DFT results

| Crystal | Case | Method | Remark | Impurity segregation energy at the most favourable site with respect to a substitutional lattice site in bulk CuAl₂ (negative = exothermic) [eV] |
|---|---|---|---|---|
| Mg substituting for Al at the (112)[1-10] symmetric tilt grain boundary in θ-CuAl2 | one solute atom per 0.83 nm² | PBEsol | not checked against measurements | -0.38 |